| Formula | Space group | System | Functional | Remark | E_vac − EF [eV] |
|---|---|---|---|---|---|
| Ba2BiIr3O12 | C2/m | (100) slab, BaO3 (out of BaO5) termination above BiIr | r2SCAN meta-GGA | - | 4.58 |
| Ba5Si2N6 | P212121 | (021) slab, 2 Ba termination above Ba, N, N and 2 Ba | r2SCAN meta-GGA | - | 1.93 |
| Sr2NiPt3Al4 | P-4m2 | (001) surface, ending in Al over NiPt | r2SCAN meta-GGA | - | 4.29 |
| ZrAu2 | I4/mmm | (110) surface, ending in ZrAu2 over ZrAu2 | r2SCAN meta-GGA | - | 4.39 |
| antiperovskite Ca3SnO | - | (100) slab, a half-occupied layer of Ca2O termination above CaSn | r2SCAN meta-GGA | The ionisation energy lies outside the usual range, so it may be wrong | 1.78 |
| MgAuGa | P-62m | (11-20) slab, a half-occupied layer of Ga termination above 2 Ga | r2SCAN meta-GGA | - | 4.25 |
| La2MnAgAs2O2 | P-4m2 | (001) slab, La termination above 2 O | r2SCAN meta-GGA | - | 3.04 |
| Y4GaCBi | Cmcm | (001) slab, a half-occupied layer of Y termination above Y2GaCBi | r2SCAN meta-GGA | - | 2.15 |
| CaNi2Si2 | I4/mmm | (001) slab, Si termination above 2 Ni | r2SCAN meta-GGA | - | 4.65 |
| ErNiSi3 | Cmmm | (001) surface, ending in ErSi over NiSi2 | r2SCAN meta-GGA | - | 3.81 |
| Mn2TaSe6 | C2/m | (20-1) surface, ending in 2 Se over Se | r2SCAN+rVV10 | - | 5.19 |
| Sr3Ca3Au4 | Amm2 | (011) slab, a half-occupied layer of Ca termination above Au and Sr | r2SCAN meta-GGA | - | 2.72 |
| V4Al23 | P63/mmc | (0001) slab, a half-occupied layer of Al termination above V | r2SCAN meta-GGA | - | 4.13 |
| YAg2 | I4/mmm | (101) slab, Y termination above Ag | r2SCAN meta-GGA | - | 3.05 |
| Pd4Ge | Cmmm | (001) slab, Pd2Ge termination above 2 Pd | r2SCAN meta-GGA | - | 5.00 |
| cubic Laves phase LaNi2 | - | (111) slab, a half-occupied layer of La termination above Ni | r2SCAN meta-GGA | - | 3.09 |
| Hf2Co12P7 | P-6 | (10-10) surface, ending in Co over P and Hf | r2SCAN meta-GGA | - | 4.31 |
| Zr4CoP | P4/mcc | (001) slab, a half-occupied layer of CoP termination above 4 Zr | r2SCAN meta-GGA | - | 4.06 |
| Heusler Co2TiSn | Fm-3m | (111) slab, Co termination above Sn | r2SCAN meta-GGA | - | 3.58 |
| ScMn4Al8 | I4/mmm | (101) slab, a half-occupied layer of Al termination above ScMn2Al2 | r2SCAN meta-GGA | - | 4.11 |
| La21Mn8Sn7C12 | Fm-3m | (100) slab, 2 C termination above 4 La | r2SCAN meta-GGA | - | 2.73 |
| Ba2Ir3PdSb4 | P-4m2 | (101) surface, ending in 2 Ba over IrSb | r2SCAN meta-GGA | - | 1.68 |
| HfPdGa | P-62c | (10-10) slab, a half-occupied layer of Ga termination above Hf | r2SCAN meta-GGA | - | 4.26 |
| Ba2YCu2CoO7 | Pmmm | (011) slab, a half-occupied layer of Ba termination above CuO | r2SCAN meta-GGA | - | 3.53 |